Computed values

Compound & Case & Functional & Remark & ν̃_harm [cm⁻¹] & ω$_{harm}$ (D in place of H) [cm⁻¹] \\
\hline
hydroxylated (101) face of α-cristobalite SiO$_{2}$ with 4.9 OH nm⁻² present as single silanols & band of the Si-O stretch of O bonded to Hf and Si (mixed with the Hf-O stretch of O bonded to Hf and Si; one mode per cell) at the reacting site after the step O-HfBr3* + H → O-HfBr2* + HBr (earlier: HfBr4 binds at O-H and loses Br as HBr), 1.6 nm² cell & r²SCAN+rVV10 & such values missed their lab check in r2SCAN+rVV10; the product may have lower forms & 1035 & 1039 \\